Simulation summary

clean Ru(10-10), recoil ejection of Ru from the surface, kick 25° from the outward normal at a random open azimuth to the outermost Ru atom with 8 Ru-Ru bonds to the surface, 0.92 nm² cell at 0 K, single trajectory after a 11.24 eV recoil / r2SCAN molecular dynamics / maximum restoring force on the Ru atom 3.18 eV/Å / ruthenium height increase Δh at peak force 1.41 Å / angle between the flight direction and the surface normal as the Ru comes clear 64 degrees / tangential kinetic energy of the ruthenium atom as it breaks free of the surface 2.61 eV / total kinetic energy of the slab atoms at the moment the Ru comes clear 0.34 eV / largest displacement of any substrate atom when the ruthenium atom breaks free of the surface 0.16 Å